Calculated properties

Compound & System & Theory & Remark & E$_{ads}$ − E$_{ads}$(clean surface), positive if weaker [eV] \\
\hline
CH$_{3}$CHOH on Rh(111) in the presence of preadsorbed Cp (1.9 × 10¹⁴ cm⁻²) & 1.57 nm² surface supercell & optB88-vdW//rev-vdW-DF2 & the same calculation in rev-vdW-DF2 missed its lab check on clean surfaces; the clean surface's cell may differ in width & 0.09 \\
NH$_{2}$NH adsorbed on Ir(111) precovered with 1.9 hfac per nm² & 1.61 nm² cell, hfac: hexafluoroacetylacetonate & r2SCAN+rVV10//rev-vdW-DF2 & the same calculation in rev-vdW-DF2 missed its lab check on clean surfaces; the clean surface's cell may differ in width & -0.27 \\
SiHCl$_{3}$/CoSi(100) (Co/Si termination, acac precoverage 2.6 × 10¹⁴ cm⁻²) & 1.56 nm² cell, acac: acetylacetonate & optB88-vdW//rev-vdW-DF2 & the same calculation in rev-vdW-DF2 missed its lab check on clean surfaces; a pose with a barely broken bond is lower; an adsorbed state may be short-lived; it may split as it lands; the clean surface's cell may differ in width; it binds differently on the clean surface & 0.49 \\
SiH$_{3}$SiHSiH$_{3}$/Si-terminated TaSi$_{2}$(10$\bar{1}$2) with an Br precoverage of 7.9 nm⁻² & 1.53 nm² surface supercell & optB88-vdW//rev-vdW-DF2 & the same calculation in rev-vdW-DF2 missed its lab check on clean surfaces; the surface itself rearranges; an adsorbed state may be short-lived; an adsorbate has partly split; the layer has a lower arrangement that the search missed; may include a further rebuilding of the surface & 1.71 \\
CH$_{3}$CH$_{2}$O/Ru(0001) (methylcyclopentadienyl precoverage 1.9 nm⁻²) & 1.59 nm² surface supercell & RPBE//rev-vdW-DF2 & the same calculation in rev-vdW-DF2 missed its lab check on clean surfaces; the clean surface's cell may differ in width & 0.24 \\
MoF$_{5}$ on Zn-precovered Mo(110) (14.3 Zn/nm²) & 1.12 nm² surface supercell & rev-vdW-DF2 & this method missed its lab check on clean surfaces; an adsorbed state may be short-lived; it may split as it lands & 2.79 \\
TiCl$_{4}$ adsorbed on the N(CH$_{3}$)$_{2}$-precovered, Si-terminated C54-TiSi$_{2}$(111) surface (3.7 N(CH$_{3}$)$_{2}$/nm²) & 1.36 nm² surface supercell & rev-vdW-DF2 & this method missed its lab check on clean surfaces; it binds differently on the clean surface & 0.10 \\
Ni(CH2CHCH2)Cp adsorbed on Ni-terminated δ-Ni2Si(100) (axes b < a < c) precovered with 4.8 I per nm² & 1.05 nm² surface supercell & r2SCAN+rVV10//rev-vdW-DF2 & the same calculation in rev-vdW-DF2 missed its lab check on clean surfaces; it binds differently on the clean surface & 2.58 \\
N-covered (13.8 atoms/nm²), Al/Sc-terminated Al$_{3}$Sc(111) surface with one C adatom added & 1.16 nm² surface supercell & rev-vdW-DF2 & this method missed its lab check on clean surfaces; the surface itself rearranges; the layer rearranges into a higher form than its reference, and a lower one may exist; an adsorbed atom has sunk below the surface; an adsorbed state may be short-lived; the layer has a lower arrangement that the search missed; the layer is metastable; the clean surface was searched harder than the layer & 1.41 \\
Si2Cl6 adsorbed on Si-terminated Mo3Si(110) precovered with 7.4 Cl per nm² & 1.35 nm² cell & RPBE//rev-vdW-DF2 & the same calculation in rev-vdW-DF2 missed its lab check on clean surfaces; it binds differently on the clean surface & -0.60 \\
SiHCl3 adsorbed on Si-terminated NbSi2(10-12) precovered with 11.7 F per nm² & 1.53 nm² cell & rev-vdW-DF2 & this method missed its lab check on clean surfaces; the surface itself rearranges; the layer rearranges into a lower form than its reference; an adsorbed state may be short-lived; may include a further rebuilding of the surface & 0.04 \\
EtCp adsorbed on Ni/Si-terminated NiSi(111) precovered with 1.9 (EtCp) per nm² & 1.54 nm² surface supercell & optB88-vdW//rev-vdW-DF2 & the same calculation in rev-vdW-DF2 missed its lab check on clean surfaces; the clean surface's cell may differ in width & 0.04 \\
Cu(Me-amd) adsorbed on Al-terminated θ-CuAl2(001) precovered with 6.8 CH3 per nm² & 1.46 nm² cell, Me-amd: N,N'-dimethylacetamidinate & optB88-vdW//rev-vdW-DF2 & the same calculation in rev-vdW-DF2 missed its lab check on clean surfaces; the surface itself rearranges; the layer rearranges into a higher form than its reference, and a lower one may exist; an adsorbed state may be short-lived & 0.95 \\
H adatom on H-precovered (11.2 per nm²), Al-terminated RuAl(100) & 1.61 nm² surface supercell & optB88-vdW//rev-vdW-DF2 & the same calculation in rev-vdW-DF2 missed its lab check on clean surfaces; the clean surface's cell may differ in width & -0.02 \\
CH3 adsorbed on Si-terminated CoSi2(111) precovered with 2.7 Me-amd per nm² & 1.49 nm² cell, Me-amd: N,N'-dimethylacetamidinate & optB88-vdW//rev-vdW-DF2 & the same calculation in rev-vdW-DF2 missed its lab check on clean surfaces; the layer has a lower arrangement that the search missed; the clean surface's cell may differ in width & -0.29 \\
IrF$_{6}$ on IrSi(011) (axes b < a < c), Si termination, precovered with 5.1 F per nm² & 1.57 nm² surface supercell & r2SCAN+rVV10//rev-vdW-DF2 & the same calculation in rev-vdW-DF2 missed its lab check on clean surfaces; an adsorbed state may be short-lived; it may split as it lands & 3.28 \\
SiH3Cl adsorbed on Ru/Si-terminated CsCl-type RuSi(110) precovered with 14.4 Si per nm² & 0.97 nm² cell & optB88-vdW//rev-vdW-DF2 & the same calculation in rev-vdW-DF2 missed its lab check on clean surfaces; an adsorbed state may be short-lived; it may split as it lands; it binds differently on the clean surface & 1.11 \\
SiHI2 adsorbed on Si-terminated MnP-type RhSi(011) (axes b < a < c) precovered with 8.2 I per nm² & 1.58 nm² cell & rev-vdW-DF2 & this method missed its lab check on clean surfaces; the layer rearranges into a higher form than its reference, and a lower one may exist; an adsorbed state may be short-lived & 2.59 \\
Ti(N(CH3)2)2Cl2 adsorbed on Al-terminated Al3Ti(110) precovered with 7.1 CH3 per nm² & 1.4 nm² surface supercell & RPBE//rev-vdW-DF2 & the same calculation in rev-vdW-DF2 missed its lab check on clean surfaces; an adsorbed state may be short-lived; the layer has a lower arrangement that the search missed; the layer is metastable; it binds differently on the clean surface & 0.37 \\
AlCl3 adsorbed on an Al/Ni-terminated NiAl(110) slab already carrying 1.2 iPr-amd per nm² & 1.64 nm² cell, iPr-amd: N,N'-diisopropylacetamidinate & RPBE//rev-vdW-DF2 & the same calculation in rev-vdW-DF2 missed its lab check on clean surfaces; the clean surface's cell may differ in width & 1.11 \\